Calculated properties

Compound, Symmetry, Case, Functional, Result
BaSnS₃, Pnma, Ba vacancy, HSE06, transition level above valence band (+2/0) 0.72 eV; transition level below conduction band (+2/0) 0.97 eV; transition level above valence band (0/-2) 1.10 eV; transition level below conduction band (0/-2) 0.59 eV
α-tellurium(IV) oxide, P4₁2₁2, Ni-on-Te substitution, HSE06, transition level above valence band (+3/-1) 0.67 eV; transition level below conduction band (+3/-1) 3.49 eV; transition level above valence band (-1/-2) 0.68 eV; transition level below conduction band (-1/-2) 3.48 eV; transition level above valence band (-2/-3) 3.93 eV; transition level below conduction band (-2/-3) 0.23 eV